Calculated properties

compound & case & theory & remark & infrared band strength per cell, summed over the two in-plane axes [km/mol] \\
\hline
hydroxylated α-cristobalite SiO$_{2}$(101) (single silanols, 4.9 OH/nm²) & band of the C-C stretch of CH bonded to two C and Ru (mixed with the bend of CH bonded to two C and Ru; the higher in wavenumber of 2 such; 2 modes per cell) at the reacting site after the step O-H* + RuCp2 → O-Ru(C5H5)* + CpH, 1.6 nm² supercell & PBEsol & not checked against measurements; the product may have lower forms; rough, from few k-points & 2.1 \\